Simulation summary

SnGeO4 (space group C2/m), neutral Ge vacancy, 36-atom cell by HSE06 => average outward displacement of the defect's nearest neighbors 0.141 angstrom, maximum host-atom displacement Δr_max 0.256 angstrom
Mg2YPd5 (space group I4/mmm, No. 139), zinc atom occupying a magnesium lattice site (Zn_Mg), 1 in 8 by HSE06 (remark: doubtful: it includes the strain energy of another functional's geometry) => substitution energy E_sub 0.17 eV
FeBi2HfO6(010) surface (space group P21/c, No. 14), 9.0 Å film by r2SCAN+rVV10 => largest atomic spin magnetic moment 3.517 μ_B
Zr2TiGa2 (space group P4/mbm), (101) surface, 8.3 Å film by PBEsol => electronic DOS in a window of about ±0.2 eV centered on the Fermi energy 1.169 states/eV per atom, spin polarisation in the vicinity of the Fermi level -5.20 %, largest atomic spin magnetic moment 0.538 μ_B
Ti2N2O (space group Cmc21), (010) surface, 12.0 Å film by PBEsol => calculated E_gap 2.02 eV
Hf3NbV8 (space group Cm), neutral H interstitial, 36-atom cell, from the pure elements by MACE-MPA-0 (machine-learned potential) => defect formation energy -0.67 eV
TaNb2MoS8 (space group P-6m2), Sb substituting for Ta, 1 in 4 by MS-PBEl (remark: doubtful) => total spin moment per cell 6.745 μ_B
Ni3AgCu2Sn2 (space group P-4m2, No. 115), gold atom occupying a silver lattice site (Au_Ag), 1 in 4 by PBEsol => electronic DOS in a window of about ±0.4 eV centered on the Fermi energy 0.507 states/eV per atom
Ga2AlN3 (space group Cc, No. 9), manganese atom occupying an aluminum lattice site (Mn_Al), 1 in 6 by HSE06 => substitution energy E_sub 3.56 eV
M'-type gadolinium orthotantalate, chromium atom occupying a tantalum lattice site (Cr_Ta), 1 in 4 by HSE06 => calculated electronic gap between occupied and empty levels 2.413 eV, total spin moment per cell 29 μ_B, largest atomic spin magnetic moment 6.944 μ_B
HfNbAg(001) surface (space group P4/nmm, No. 129), 9.6 Å film by HSE06 => calculated E_gap 0.00 eV
HgZnS2 (space group I-42d), Li substituting for Zn, 1 in 8 by r2SCAN+rVV10 => substitution energy E_sub 0.43 eV
MgO8Cl2 (space group P21/c, No. 14), sulfur atom occupying a chlorine lattice site (S_Cl), 1 in 8 by r2SCAN => a-axis length 4.884 angstrom, lattice parameter b 8.469 angstrom, unit cell dimension c 7.884 angstrom, average nearest-neighbor distance at the 4-coordinate dopant site 1.472 angstrom, atomic volume change ΔΩ/Ω0 0.520 %
RuAl5 (space group I4/mcm), neutral Al vacancy (2-fold site), 24-atom cell, Ru-rich by PET-MAD-S 1.6 (machine-learned potential) => defect formation energy 2.27 eV
PdRu6 (space group C2/m, No. 12) by HSE06 => V/N 13.5 Å^3/atom
SrV3O8 (space group C2/m) by HSE06 => largest atomic spin magnetic moment 0.828 μ_B